Crystal	Symmetry	Case	observed	Functional	Remark	Result
Si3C	P-3m1, trigonal	+3% uniaxial strain along [11-20], other dimensions held	-	HSE12s	without LO-TO splitting	top optical phonon 778 cm-1
In4Ga2AlAsSb6	Cm	-	-	HISS	-	volume 30.8 Å³/atom
ZrPdCuSn	F-43m, cubic	-	-	PET-MAD-S 1.6 (machine-learned potential)	-	bulk modulus 133 GPa
PbGeO4	P21/c	-	-	MACE-MPA-0 (machine-learned potential)	doubtful: the cell and its end members may not have kept one structure	energy of mixing from PbO2 and GeO2 in the Pa-3 structure 17.61 meV/atom
ZrTi3N2	Amm2, orthorhombic	-	-	rSCAN	-	density of states within about 0.4 eV of the Fermi level 0.495 states/eV per atom
AgAlSnTe4	I-4, tetragonal	-	-	PBEsol	doubtful	mean electronic relative permittivity 12.53; mean lattice thermal conductivity at 300 K 1.916 W/(m K); lattice thermal conductivity across the c axis at 300 K 1.775 W/(m K); lattice thermal conductivity along the c axis at 300 K 2.199 W/(m K); mean lattice thermal conductivity at 300 K with a single isotope of each element 1.939 W/(m K); long-wavelength refractive index (mean over directions) 3.540
CaBe2PAs	I4mm	-	-	HSE06	-	volume 16.5 Å³/atom
AlNO4	P2_1, monoclinic	-	-	HSE06+BSE	-	binding energy of the lowest direct exciton 1.908 eV; energy of the lowest bright exciton 6.494 eV; refractive index at 589 nm with excitons 1.677
CsRbGeCl4	I4mm, tetragonal	+1% uniaxial strain along [110]	-	PBEsol	-	volume 31.9 Å³/atom
Sr2MgSb2	Cmc2_1, orthorhombic	-	-	TASK	-	mean electron mass 0.33 m_e
MoCo	P4/mmm	-	-	r2SCAN	without LO-TO splitting	top optical phonon 239 cm-1
YNbN2	P63/mmc	-	-	PBEsol	-	energy of formation -1.63 eV/atom
BaSr2Ga	P4/mmm, tetragonal	-	-	BLYP	-	volume 45.6 Å³/atom
SrCaPtAu	F-43m, cubic	-	-	PET-MAD-S 1.6 (machine-learned potential)	without LO-TO splitting	top optical phonon 179 cm-1
TiRh2In	Fm-3m, cubic	-	-	PBEsol+D3(BJ)-ATM	-	volume 14.9 Å³/atom
Ba2CdB2O6	C2/m, monoclinic	+3% uniaxial strain along [010]	-	PBEsol	-	energy relative to the unstrained cell 5.722 meV/atom; uniaxial stress, positive in tension 4.523 GPa
TiCrSe2	P-31m, trigonal	-	-	r2SCAN	doubtful: it relaxed to a cell whose proportions differ from the given one's by over 8%; without LO-TO splitting	top optical phonon 246 cm-1
Ni5Si	Cmmm	-	-	BLYP	-	density of states within about 0.4 eV of the Fermi level 1.151 states/eV per atom; spin polarisation near the Fermi level -11.55 %; largest spin moment on one atom 0.128 μB
Be2Mg2SeTe3	P-4m2	on the lattice of Be2Mg2STe3	-	r2SCAN	-	calculated smallest direct gap 2.440 eV
La2AsO2	I4/mmm, tetragonal	-	-	PBEsol	-	elastic constant C33 108.6 GPa; elastic constant C44 16.59 GPa; Poisson's ratio (Hill average) 0.315; longitudinal speed of sound in a polycrystal 4.184 km/s; transverse speed of sound in a polycrystal 2.176 km/s; elastic Debye temperature 263.8 K
TiRh7	Fm-3m, cubic	+3% biaxial strain in the (001) plane	-	r2SCAN	-	volume 14.2 Å³/atom
Nb4VCrC2N4	Cm, monoclinic	+1.5% biaxial strain in the (100) plane	-	HSE06	-	volume 10.2 Å³/atom
PdPtH6	R-3, rhombohedral	-1.6% biaxial strain in the (10-10) plane	-	r2SCAN	-	volume 8.4 Å³/atom
wurtzite cadmium sulfide	-	+2% uniaxial strain along [0001]	unstrained CdS (P63mc): band gap = 2.4 eV (bulk)	r2SCAN+D3(BJ)	-	calculated smallest direct gap 1.562 eV